Calculated properties

ωB97M-V//PBE0-D3(BJ) in PySCF gives the gas-phase reaction GaH3(PMe3) → GaH3 + PMe3 (remark: this method missed its lab check) a bond dissociation enthalpy (BDE) at 298 K of 95.8 kJ mol⁻¹.
PBE0-D3(BJ) gives the gas-phase reaction GeHF3 → GeF3 + H a bond dissociation enthalpy (BDE) at 298 K of 343.8 kJ mol⁻¹ and a reaction entropy at 298 K and 1 bar of 120 J/(mol K).